Crystal & System & Functional & Remark & Initial-state ΔBE(Zn 1s) vs. the Zn mean in the defect-free film [eV] & Defect-induced initial-state shift in the Zn 1s binding energy of the same atom [eV] \\
\hline
a-InGaZnO$_4$ (low density, 4.75 g/cc) & Zn atom (neighbours O at 2.01, 2.04, 2.10 and 2.10 Å; H at 1.84 and 2.00 Å; nearest metal In at 2.97 Å; 1.84 Å from the defect) at an O vacancy holding two H (charge 0; as two H on metals; the missing O was bonded to 2 In, 1 Ga and 1 Zn; nearest metals Zn at 2.0 Å, Ga at 2.4 Å, In at 2.5 Å, In at 2.5 Å and Ga at 3.3 Å) & r²SCAN & not checked against measurements; a learned potential made the glass; with the core hole its sign may differ & 0.05 & 0.33 \\